Compound & Symmetry & System & Functional & Remark & Result \\
\hline
D019 SnFe₃ & - & under biaxial strain of +1.2% in the (0001) plane & MACE-MPA-0 (machine-learned potential) & - & lowest zone-centre optic mode frequency (negative when imaginary) 67.76 cm⁻¹ \\
Na6Ga2As3P & Cm & - & r²SCAN & - & lowest zone-centre optic mode frequency (negative when imaginary) 43.51 cm⁻¹; mean clamped-ion dielectric constant 7.271; directionally averaged long-wavelength refractive index 2.696 \\
GaIn₄P₃As₂ & R3m & - & GGA-PBEsol & - & lowest zone-centre optic mode frequency (negative when imaginary) 33.24 cm⁻¹ \\
K₂CsAs & Fm3̄m & - & GGA-PBEsol & - & lowest zone-centre optic mode frequency (negative when imaginary) 52.82 cm⁻¹ \\
Pb2HgSnSe4 & P2/m & - & GGA-PBEsol & - & lowest zone-centre optic mode frequency (negative when imaginary) 28.39 cm⁻¹ \\
IrRuMoO₆ & P3m1 & under biaxial strain of -0.5% in the (0001) plane & GGA-PBEsol & - & lowest zone-centre optic mode frequency (negative when imaginary) 149.3 cm⁻¹ \\
VAgBaKSe₄ & I4̄ & - & PET-OMat-S (machine-learned potential) & - & lowest zone-centre optic mode frequency (negative when imaginary) 36.96 cm⁻¹ \\
Ti5Pd & Cmmm & - & PET-OMAD-S (machine-learned potential) & - & lowest zone-centre optic mode frequency (negative when imaginary) 59.78 cm⁻¹ \\
Ir₇Ag & P4/mmm & -1.5% biaxial (110) strain at constant perpendicular cell length & PET-OMat-S (machine-learned potential) & - & lowest zone-centre optic mode frequency (negative when imaginary) 52.84 cm⁻¹ \\
BeCdSSe & R3m & - & GGA-PBEsol & - & lowest zone-centre optic mode frequency (negative when imaginary) 72.67 cm⁻¹ \\
Co₂BaF₆ & P3̄1m & - & MACE-MPA-0 (machine-learned potential) & - & lowest zone-centre optic mode frequency (negative when imaginary) 82.97 cm⁻¹ \\
B2 nickel monoaluminide & - & -1% strain applied along the [110] axis & PET-MAD-S 1.6 (machine-learned potential) & - & lowest zone-centre optic mode frequency (negative when imaginary) 300.8 cm⁻¹ \\
TiTe & I41md & - & rev-vdW-DF2 & - & lowest zone-centre optic mode frequency (negative when imaginary) 110.6 cm⁻¹ \\
K2SnHfSe4 & P2/m & - & PET-MAD-S 1.6 (machine-learned potential) & - & lowest zone-centre optic mode frequency (negative when imaginary) 56.36 cm⁻¹ \\
NbZr₂HfN₄ & Pmmm & - & GGA-PBEsol & - & lowest zone-centre optic mode frequency (negative when imaginary) 111.4 cm⁻¹ \\
Cd4Mg3Se2Te5 & R3m & - & r²SCAN & - & lowest zone-centre optic mode frequency (negative when imaginary) 17.67 cm⁻¹ \\
In3SbS3 & Cm & - & r²SCAN & - & lowest zone-centre optic mode frequency (negative when imaginary) 24.95 cm⁻¹ \\
SnSi4C5 & I-4 & - & r²SCAN & - & lowest zone-centre optic mode frequency (negative when imaginary) 232.9 cm⁻¹; lattice thermal conductivity (κxx + κyy + κzz)/3 at room temperature 118.6 W m-1 K-1; lattice thermal conductivity κ⊥ (normal to c) at room temperature 119.2 W m-1 K-1; c-axis component of the lattice thermal conductivity tensor at room temperature 117.5 W m-1 K-1; average κL at room temperature (isotopically pure) 136.4 W m-1 K-1 \\
ZnRh₂Ir & I4/mmm & - & GGA-PBEsol & - & lowest zone-centre optic mode frequency (negative when imaginary) 152.7 cm⁻¹; e-ph resistivity at room temperature (I ∥ ab) 9.488 uOhm cm; ρph(300 K) along c 16.48 uOhm cm; electron-phonon coupling constant λ 0.223; electronic mean free path at room temperature 10.37 nm \\
Sm₂BaO₃ & P3̄m1 & lattice fixed to that of BaLa₂O₃ & MACE-MPA-0 (machine-learned potential) & - & lowest zone-centre optic mode frequency (negative when imaginary) 53.48 cm⁻¹ \\
fluorite-type platinum dialuminide & - & - & GGA-PBEsol & - & lowest zone-centre optic mode frequency (negative when imaginary) 238.0 cm⁻¹ \\
GaIn₃Cu₄O₈ & P3̄m1 & - & GGA-PBEsol & - & lowest zone-centre optic mode frequency (negative when imaginary) 24.44 cm⁻¹; lattice thermal conductivity (κxx + κyy + κzz)/3 at room temperature 9.766 W m-1 K-1; lattice thermal conductivity κ⊥ (normal to c) at room temperature 7.793 W m-1 K-1; c-axis component of the lattice thermal conductivity tensor at room temperature 13.71 W m-1 K-1; average κL at room temperature (isotopically pure) 9.892 W m-1 K-1 \\
magnesium boron nitride & P4/mmm & - & r²SCAN & - & lowest zone-centre optic mode frequency (negative when imaginary) 153.5 cm⁻¹; lattice thermal conductivity (κxx + κyy + κzz)/3 at room temperature 16.60 W m-1 K-1; lattice thermal conductivity κ⊥ (normal to c) at room temperature 18.98 W m-1 K-1; average κL at room temperature (isotopically pure) 17.13 W m-1 K-1 \\
Mg₄RbSb₃ & R3̄m & - & PET-MAD-S 1.6+D3(BJ) (machine-learned potential) & - & lowest zone-centre optic mode frequency (negative when imaginary) 53.85 cm⁻¹; lattice thermal conductivity (κxx + κyy + κzz)/3 at room temperature 2.903 W m-1 K-1; lattice thermal conductivity κ⊥ (normal to c) at room temperature 3.254 W m-1 K-1; c-axis component of the lattice thermal conductivity tensor at room temperature 2.200 W m-1 K-1; average κL at room temperature (isotopically pure) 2.927 W m-1 K-1 \\
Pb₂Sn₃Si₃ & P3m1 & under biaxial strain of -0.5% in the (101̄0) plane & GGA-PBEsol & - & lowest zone-centre optic mode frequency (negative when imaginary) 27.54 cm⁻¹ \\
BaCoO2 & Cmcm & - & MACE-MPA-0 (machine-learned potential) & doubtful: it relaxed to a cell whose proportions differ from the given one's by over 8% & lowest zone-centre optic mode frequency (negative when imaginary) 59.05 cm⁻¹ \\
1T-palladium diselenide & P3̄m1 & +1% strain applied along the [0001] axis & r²SCAN & - & lowest zone-centre optic mode frequency (negative when imaginary) 137.7 cm⁻¹ \\
CdBe₃Te₄ & P4̄3m & lattice fixed to that of Be₃ZnTe₄ & HSE06 & - & lowest zone-centre optic mode frequency (negative when imaginary) 64.58 cm⁻¹ \\
Mg₄K₂Cs₂SbAs₃ & I4mm & - & PET-OMat-S (machine-learned potential) & - & lowest zone-centre optic mode frequency (negative when imaginary) 48.49 cm⁻¹ \\
Zn₂NaKP₂ & P3̄m1 & - & GGA-PBEsol & - & lowest zone-centre optic mode frequency (negative when imaginary) 62.70 cm⁻¹ \\
YFBr₂ & P6₃/mmc & - & r2SCAN+D3(BJ) & - & lowest zone-centre optic mode frequency (negative when imaginary) 18.24 cm⁻¹ \\
PtIrCaO₆ & P312 & - & r²SCAN & - & lowest zone-centre optic mode frequency (negative when imaginary) 154.4 cm⁻¹ \\